DFT results

With r²SCAN+rVV10//rev-vdW-DF2, we obtain for the reaction cyclo[CCH2CH2CH(O)CHCH2CH2CH]* + O* → cyclo[CCH(O)CH2CH2CCHCH2CH2]* + OH* on Ru(0001) (remark: the same calculation in rev-vdW-DF2 missed its lab check) an activation energy relative to the separately adsorbed reactants of 1.48 eV.